Formula, Symmetry, Theory, Result
α-Ce, "Fm-3m, cubic", PBEsol with spin–orbit coupling, median phonon energy weighted by contribution to the resistivity at 77 K 9.5 meV
La2RhIn8, P4/mmm, DFT (r2SCAN), percent change in lattice parameter a per 1% change in volume 0.33; per cent change in c-axis length for a unit-cell volume change of 1 per cent 0.34
MnB2S4O16, P21/c, r²SCAN+U and HSE06, electronic contribution to the dielectric constant 2.40; ionic dielectric constant 2.76; refr. index 1.55; n_max − n_min 0.024; reflectivity below the band gap 0.046; electronic polarizability 21.4 Å³ per formula unit
perovskite GaO3Y, -, DFT (r2SCAN), percent change in lattice parameter a per 1% change in volume 0.32; percent change in lattice parameter b per 1% change in volume 0.36; per cent change in c-axis length for a unit-cell volume change of 1 per cent 0.33